We ran HSE06 on monoclinic Ba3Sn2As4 [P21/c] and found that its theoretical energy gap is 1.29 eV. We ran r2SCAN on tetragonal NaSrTeF [P4/nmm] and found that its theoretical energy gap is 2.91 eV. When monoclinic CaAs2O6 [C2/c] is calculated with HSE06, the theoretical energy gap is 5.28 eV. We ran HSE06 on rhombohedral BaSn12Te13 [R-3] and found that its theoretical energy gap is 0.54 eV. We ran r2SCAN+rVV10 on Hf2Te [P4/nmm] and found that its theoretical energy gap is 0.00 eV. When orthorhombic Cu(N2)(AsF6) [Pna21] is calculated with HSE06, the theoretical energy gap is 4.48 eV. We ran r2SCAN on tetragonal Mg2CdAs2 [P42/nmc] (treated as non-magnetic) and found that its theoretical energy gap is 1.10 eV. We ran HSE06 on monoclinic Mg2CdSe3 [Cc] and found that its theoretical energy gap is 2.89 eV. We ran r2SCANh on cubic Ag3Sn5P6 [I-43m] and found that its theoretical energy gap is 1.15 eV. When Li4Co2Si3 [P-62m] is calculated with r2SCAN+rVV10, the theoretical energy gap is 0.00 eV. When NaW3S7 [P1] is calculated with HSE06, the theoretical energy gap is 2.34 eV. We ran HSE06 on cubic YPaO4 [Fd-3m] and found that its theoretical energy gap is 4.45 eV.